## one Ir atom on free-standing monolayer 1H-WSe2 with two Se vacancies, one in each face and as close as they can be
rev-vdW-DF2 on r²SCAN+rVV10 geometries results
remark: the same calculation in r2SCAN+rVV10 missed its lab check
E_ads at the most favorable site, referenced to the isolated atom, positive for binding: 5.63 eV
relative energy of the permeation transition state (reference: isolated atom): -4.82 eV
energy at the most stable site relative to an adatom on the pristine sheet: -2.80 eV
energy at the top of the pass-through path measured from the adatom state on the pristine monolayer: -1.99 eV